DFT results

| Crystal | Space group | Method | Mean atomic volume [Å^3/atom] |
|---|---|---|---|
| hexagonal ScPd6Sn2 | No. 189 | SevenNet-0 (machine-learned potential) | 17 |
| Nb4Te5S | Cm | MACE-MPA-0 (machine-learned potential) | 25 |